## free pair of neutral zinc and tungsten atoms, lowest electronic state found, relative to the separated-atom limit
scalar-relativistic r²SCAN results
remark: not checked against measurements
interaction potential at an internuclear distance of 0.35 Å: 7797.1 eV
interaction potential at an internuclear distance of 0.4 Å: 5257.5 eV
interaction potential at an internuclear distance of 0.45 Å: 3676.6 eV
interaction potential at an internuclear distance of 0.5 Å: 2639.8 eV
interaction potential at an internuclear distance of 0.6 Å: 1406.1 eV
interaction potential at an internuclear distance of 0.7 Å: 762.9 eV

## F_O in the TiN(001)/a-SiO2/TiN(001) stack with 1.7 excess O per nm², site coordinated to 2 Si and 1 Ti, 2.0 Å from the electrode's surface plane at interface 1, 8.6×10¹³ cm⁻²
DFT-r2SCAN results
remark: one site in one model
Bader electrons gained by the electrode from the defect: -0.50
length of the shortest bond formed by the F atom, with Si: 1.65 Å
Bader charge on F: -0.89 e